First-principles data

Formula & Symmetry & System & Method & Remark & Result \\
\hline
a-InGaZnO$_{4}$ at a low density of 5.24 g/cm³ & - & In atom (neighbours O at 2.05, 2.05, 2.06, 2.21 and 2.30 Å; nearest metal Zn at 3.12 Å; 2.61 Å from the defect) at interstitial H (charge +1; as a hydroxyl; nearest metals In at 2.6 Å, In at 2.7 Å, In at 2.7 Å, Zn at 2.7 Å and Zn at 3.6 Å) & r²SCAN & not checked against measurements; a learned potential made the glass; without the cell's charged background, about 0.2 eV higher per unit of positive charge; with the core hole its sign may differ & initial-state In 1s core-level shift (CLS) from the mean In binding energy in the defect-free film 0.02 eV; initial-state In 1s core-level shift (CLS) from the same atom's binding energy in the pristine structure 0.58 eV \\
monoclinic HfO2 & P21/c & Sn on Hf's site next to interstitial O, charge +2 & r²SCAN & - & Bader charge on a single O atom at 2.9 Å from the defect centre -0.72 e; average partial charge from Bader analysis of 2 oxygen atoms 3.0 Å away from the defect center -1.34 e; Bader charge on a single Hf atom at 3.0 Å from the defect centre 2.67 e; Bader charge on a single O atom at 3.1 Å from the defect centre -1.34 e; Bader charge on a single O atom at 3.2 Å from the defect centre -1.34 e; Bader charge on a single O atom at 3.3 Å from the defect centre -1.27 e \\